With MS0, we obtain for tetragonal ScHfTi2Sb2 in I4mm, no. 107 a cell volume per atom of 20.3 Å3/atom.
With r²SCAN+D3(BJ), we obtain for tetragonal Sr2ZnTe2F2 in P-4m2, no. 115 (+2.4% biaxial strain in the (100) plane) a calculated direct band gap of 1.932 eV.
With vdW-DF-C09, we obtain for triclinic Ag2LiInBr2Cl4 in P1, no. 1 (on the lattice of Na2LiInBr2Cl4) a calculated direct band gap of 1.415 eV.
With optPBE-vdW, we obtain for tetragonal Sc3ZnAl2 in P4/mmm, no. 123 an electronic DOS in a window of about ±0.2 eV centered on the Fermi energy of 0.578 states/eV per atom.
With r²SCAN, we obtain for orthorhombic TaTiW in Imma, no. 74 (on the lattice of ZrTiW) an electronic DOS in a window of about ±0.2 eV centered on the Fermi energy of 0.951 states/eV per atom, a polarization-averaged intraband plasma energy of 3.308 eV and a ⟨ρλ⟩ (orientational average) of 13.51 10⁻¹⁶ Ω m².
Calculations on tetragonal AuNi2Sn in P4/mmm, no. 123 with PET-OMat-S (machine-learned potential) yield a lowest Γ-point phonon frequency excluding acoustic modes (imaginary reported as negative) of 64.18 cm-1.
With AM05, we obtain for TiPdPtIn in F-43m a calculated band gap of 0.00 eV.
With MACE-MPA-0 (machine-learned potential), we obtain for SrPtO3 in Imma (-1% biaxial strain in the (100) plane) (remark: without LO-TO splitting) a maximum zone-center phonon frequency (no LO-TO splitting) of 534 cm-1.
With r²SCAN, we obtain for tetragonal AgMgAsS4 in I-4, no. 82 (remark: without LO-TO splitting) a maximum zone-center phonon frequency (no LO-TO splitting) of 397 cm-1.
Calculations on CaMg2Al6C6 in P-31m with r²SCAN yield a cell volume per atom of 12.0 Å3/atom.
With GGA-PBEsol, we obtain for Na2CdSnS4 in I-4 (+2.25% shear strain between [110] and [001]) an E_strain of 0.632 meV per atom and a shear stress τ of 0.342 GPa.
With GGA-PBEsol, we obtain for cubic CaF2 (calcium fluoride) in Fm-3m, no. 225 (started as Immm) an E − E_fluorite of 0.000 meV per atom, a Poisson's ratio (Hill) of 0.291, a longitudinal wave speed cL in a polycrystal of 6.626 km s⁻¹, a polycrystalline shear wave velocity of 3.599 km s⁻¹ and an elastic Debye temperature θD of 505.0 K. As measured, it has a Poisson's ratio of 0.29 (fluorite, isotropic polycrystal average), a longitudinal speed of sound of 6.667 km/s (fluorite, 298 K, Hill average of single-crystal constants, pulse ultrasonic), a transverse speed of sound of 3.664 km/s (fluorite, 298 K, Hill average of single-crystal constants, pulse ultrasonic) and a Debye temperature of 474 K (fluorite, calorimetric).
Calculations on D022 TaAl3 in I4/mmm with HSE yield a lowest Γ-point phonon frequency excluding acoustic modes (imaginary reported as negative) of 165.2 cm-1.
Calculations on rhombohedral BiSb3S2Te4 in R3m, no. 160 with rVV10 yield an E_f of -0.20 eV per atom.
With HSE, we obtain for GeC in P42/mnm (remark: without LO-TO splitting) a maximum zone-center phonon frequency (no LO-TO splitting) of 835 cm-1.
With HSE12s, we obtain for trigonal BaTa2S6 in P-31m, no. 162 (remark: without LO-TO splitting) a maximum zone-center phonon frequency (no LO-TO splitting) of 408 cm-1.
Calculations on rhombohedral ZrPtSi2 in R-3m, no. 166 with HSE yield a single-crystal elastic constant C33 of 177.0 GPa, a single-crystal elastic constant C44 of 72.98 GPa, a Poisson's ratio (Hill) of 0.328, a longitudinal wave speed cL in a polycrystal of 5.339 km s⁻¹, a polycrystalline shear wave velocity of 2.704 km s⁻¹ and an elastic Debye temperature θD of 356.2 K.
With DFT-LDA, we obtain for OsB2 in P63/mmc an E_f of -0.21 eV per atom.
With GGA-PBEsol, we obtain for tetragonal Ti4WCu3 in P4/mmm, no. 123 a single-crystal elastic constant C13 of 122.8 GPa, a single-crystal elastic constant C33 of 183.2 GPa, a single-crystal elastic constant C44 of 68.15 GPa, a maximum spin magnetic moment on a single atom of 0.598 μB, a Poisson's ratio (Hill) of 0.343 and a longitudinal wave speed cL in a polycrystal of 5.239 km s⁻¹.
With TM, we obtain for tetragonal Zr4FePd in P4/mmm, no. 123 (remark: doubtful: it includes the strain energy of another functional's geometry) an E_f of -0.25 eV per atom.
Calculations on orthorhombic CaO2 (calcium peroxide) in Pna21, no. 33 (-3% biaxial strain in the (001) plane) with vdW-DF-cx yield a cell volume per atom of 11.9 Å3/atom.
With GGA-PBEsol, we obtain for monoclinic Li6H5F in C2/m, no. 12 an effective mass of electrons of 0.50 m_e.
Calculations on dolomite-type BaB2TiO6 in R-3 with r²SCAN yield a lowest Γ-point phonon frequency excluding acoustic modes (imaginary reported as negative) of 88.98 cm-1.
With M08-SO, we obtain for orthorhombic YSF (yttrium fluorosulfide) in Pnma, no. 62 (-2% biaxial strain in the (001) plane) a calculated direct band gap of 6.890 eV.